Calculated properties

1. hydroxylated m-ZrO₂(1̄11) with 4.5 × 10¹⁴ bridging OH/cm², reaction O-H* + HfI4 → O-HfI3* + HI, 1.33 nm² supercell, gas pressure 10 Pa: transition-state theory on rev-vdW-DF2//r²SCAN+rVV10 (remark: this method missed its lab check on sticking probabilities; a lower path may exist; includes a rearrangement of the surface; other bonds change too) Arrhenius activation energy for reaction from the adsorbed state (250 °C) 1.04 eV, log10[k(250 °C)/s⁻¹] for the adsorbed precursor state reacting 3.1
2. a-HfO₂ (6.7 OH/nm²), reaction O-H* + MoCl5 → O-MoCl4* + HCl at a full inhibitor layer of acetylacetone (enol) (bound by Hacac + OH* → C5H7O2* + H2O; 3.3 per nm²), less one molecule per cell,, 1.19 nm² supercell, gas pressure 10 Pa: transition-state theory on optB88-vdW//r²SCAN+rVV10 (remark: not checked against measurements; one patch of a glass that a learned potential made; with estimated vibrations) Arrhenius activation energy for reaction from the adsorbed state (400 °C) 0.57 eV, log10[k(400 °C)/s⁻¹] for the adsorbed precursor state reacting 7.8, base-10 logarithm of the reverse rate coefficient in s⁻¹ at 400 °C 6.5, log10 of the reaction probability per impingement at T = 400 °C -2.6
3. a-SiO₂ (4.1 OH/nm²), reaction O-H* + MoOCl4 → O-MoOCl3* + HCl at a full inhibitor layer of bis(dimethylamino)dimethylsilane (bound by SiMe2(NMe2)2 + H* → SiC4H12N* + C2H7N; 2.1 per nm²), less one molecule per cell,, 1.45 nm² supercell, gas pressure 10 Pa: transition-state theory on r²SCAN+rVV10 (remark: not checked against measurements; one patch of a glass that a learned potential made; the adsorbed precursor is ionized, so this holds only at about one per cell; the reference layer relaxed to a lower form; the slab has a lower form; with estimated vibrations) Arrhenius activation energy for reaction from the adsorbed state (400 °C) 0.80 eV, log10 of the prefactor of the reaction from the adsorbed state in s⁻¹ at 400 °C 12.9, log10[k(400 °C)/s⁻¹] for the adsorbed precursor state reacting 6.9
4. amorphous WO₃ with 4.1 × 10¹⁴ OH/cm² (model of W native oxide), reaction O-H* + MoO2Cl2 → O-MoO2Cl* + HCl at a full inhibitor layer of acetic acid (bound by AcOH + OH* → C2H3O2* + H2O; 3.4 per nm²), 1.46 nm² supercell, gas pressure 10 Pa: transition-state theory on r²SCAN+rVV10 (remark: not checked against measurements; an unconfirmed saddle; one patch of a glass that a learned potential made; with estimated vibrations) Arrhenius activation energy for reaction from the adsorbed state (400 °C) 1.45 eV, log10 of the prefactor of the reaction from the adsorbed state in s⁻¹ at 400 °C 13.2, log10[k(400 °C)/s⁻¹] for the adsorbed precursor state reacting 2.4, base-10 logarithm of the reverse rate coefficient in s⁻¹ at 400 °C 8.5, log10 of the reaction probability per impingement at T = 400 °C -9.2
5. a-Al₂O₃ (7.2 OH/nm²), reaction O-[C6H15Si]* + MoCl5 → O-MoCl4* + [C6H15Si]Cl at a full inhibitor layer of butyl(dimethylamino)dimethylsilane (bound by SiMe2(nBu)(NMe2) + H* → SiC6H15* + C2H7N; 2.7 per nm²), 1.11 nm² supercell, gas pressure 10 Pa: transition-state theory on optB88-vdW//r²SCAN+rVV10 (remark: not checked against measurements; an unconfirmed saddle; one patch of a glass that a learned potential made; the slab has a lower form; with estimated vibrations) Arrhenius activation energy for reaction from the adsorbed state (400 °C) 1.85 eV, log10[k(400 °C)/s⁻¹] for the adsorbed precursor state reacting -3.5, base-10 logarithm of the reverse rate coefficient in s⁻¹ at 400 °C 3.7, log10 of the reaction probability per impingement at T = 400 °C -15.0
6. TiN(111) with θ(O) = 1 at the next N sites and θ(H) = 1/3 on top of the O, reaction O-H* + MoOCl4 → O-MoOCl3* + HCl, 0.93 nm² supercell, gas pressure 10 Pa: transition-state theory on r²SCAN+rVV10 (remark: this method missed its lab check on sticking probabilities; a lower path may exist; includes a rearrangement of the surface; with estimated vibrations) Arrhenius activation energy for reaction from the adsorbed state (250 °C) 0.53 eV, log10 of the prefactor of the reaction from the adsorbed state in s⁻¹ at 250 °C 13.9, log10[k(250 °C)/s⁻¹] for the adsorbed precursor state reacting 8.7
7. NH₂/NH-terminated amorphous Si₃N₄ (4.3 NH₂/nm², 4.3 NH/nm²), reaction N-H* + MoO2Cl2 → N-MoO2Cl* + HCl at a full inhibitor layer of benzoic acid (bound by PhCOOH + NH2* → C7H5O2* + NH3; 4.3 per nm²), 1.16 nm² supercell, gas pressure 10 Pa: transition-state theory on optB88-vdW//r²SCAN+rVV10 (remark: not checked against measurements; an unconfirmed saddle; its edge-sharing tetrahedra may be unusually reactive; one patch of a glass that a learned potential made; the slab has a lower form; with estimated vibrations) Arrhenius activation energy for reaction from the adsorbed state (400 °C) 2.47 eV, log10[k(400 °C)/s⁻¹] for the adsorbed precursor state reacting -6.1, log10 of the reaction probability per impingement at T = 400 °C -19.8
8. clean W(110), reaction AlMe3 → C3H8Al* + H* (by C-H scission; AlMe3 = trimethylaluminium) at a full inhibitor layer of (dimethylamino)trimethylsilane (bound by SiMe3(NMe2) → SiC5H14N* + ½ H2; 2.0 per nm²), 1.48 nm² supercell, gas pressure 10 Pa: transition-state theory on rev-vdW-DF2//r²SCAN+rVV10 (remark: not checked against measurements; from a constrained structure, not a true saddle; other bonds change too; the top may be a constrained point on the way into the layer; with estimated vibrations) Arrhenius activation energy for reaction from the adsorbed state (250 °C) 0.38 eV, log10[k(250 °C)/s⁻¹] for the adsorbed precursor state reacting 8.4, base-10 logarithm of the reverse rate coefficient in s⁻¹ at 250 °C -5.7, log10 of the reaction probability per impingement at T = 250 °C -4.4
9. amorphous Ta₂O₅ with 4.7 OH nm⁻² after the reaction O-H* + MoF₆ → O-MoF₅* + HF, reaction MoF5* + H2 → MoHF4* + HF, 1.27 nm² supercell, gas pressure 10 Pa: transition-state theory on ωB97M-V//r²SCAN+rVV10 (remark: not checked against measurements; a lower path may exist; one patch of a glass that a learned potential made; the precursor's own reaction is doubtful; the slab has a lower form) Arrhenius activation energy for reaction from the adsorbed state (250 °C) 1.46 eV, log10[k(250 °C)/s⁻¹] for the adsorbed precursor state reacting -4.3, base-10 logarithm of the reverse rate coefficient in s⁻¹ at 250 °C 8.7, log10 of the reaction probability per impingement at T = 250 °C -17.2
10. clean Ru(0001), reaction Ru(PhEt)(Et-chd) → Ru(PhEt)* + Et-chd* (Ru(PhEt)(Et-chd) = (1-ethyl-1,4-cyclohexadiene)(ethylbenzene)ruthenium) at a full inhibitor layer of ethanol (bound by EtOH → C2H5O* + ½ H2; 5.7 per nm²), less one molecule per cell,, 1.57 nm² supercell, gas pressure 10 Pa: transition-state theory on r²SCAN+rVV10 (remark: not checked against measurements; from a constrained structure, not a true saddle; the inhibitors move aside, over an unknown barrier; the top may be a constrained point on the way into the layer; with estimated vibrations) Arrhenius activation energy for reaction from the adsorbed state (250 °C) 1.62 eV, log10 of the prefactor of the reaction from the adsorbed state in s⁻¹ at 250 °C 13.6, log10[k(250 °C)/s⁻¹] for the adsorbed precursor state reacting -2.0, base-10 logarithm of the reverse rate coefficient in s⁻¹ at 250 °C 8.8, base-10 logarithm of the per-site forward rate in s⁻¹ at 250 °C, assuming no reverse reaction -11.7
11. a-TiO₂ (4.1 OH/nm²), reaction O-H* + Hf(NMe2)4 → O-Hf(NMe2)3* + HNMe2 (Hf(NMe2)4 = tetrakis(dimethylamido)hafnium) at a full inhibitor layer of pyridine (bound by pyridine + H* → C5H6N*; 1.4 per nm²), 1.46 nm² supercell, gas pressure 10 Pa: transition-state theory on rev-vdW-DF2//r²SCAN+rVV10 (remark: not checked against measurements; from a constrained structure, not a true saddle; one patch of a glass that a learned potential made; the reference layer relaxed to a lower form; with estimated vibrations) Arrhenius activation energy for reaction from the adsorbed state (250 °C) 0.64 eV, log10[k(250 °C)/s⁻¹] for the adsorbed precursor state reacting 6.9, log10 of the reaction probability per impingement at T = 250 °C -2.9
12. bare Cu(111), reaction Hf(NMe2)4 → C8H23HfN4* + H* (by C-H scission; Hf(NMe2)4 = tetrakis(dimethylamido)hafnium) at a full inhibitor layer of trichloro(propyl)silane (bound by Si(nPr)Cl3 → SiC3H7Cl2* + Cl*; 2.0 per nm²), less one molecule per cell,, 1.48 nm² cell, gas at 10 Pa: transition-state theory on rev-vdW-DF2//r²SCAN+rVV10 (remark: not checked against measurements; the inhibitors move aside, over an unknown barrier; with estimated vibrations) Arrhenius activation energy for reaction from the adsorbed state (250 °C) 0.63 eV, log10[k(250 °C)/s⁻¹] for the adsorbed precursor state reacting 3.8, base-10 logarithm of the reverse rate coefficient in s⁻¹ at 250 °C 7.8, log10 of the reaction probability per impingement at T = 250 °C -5.7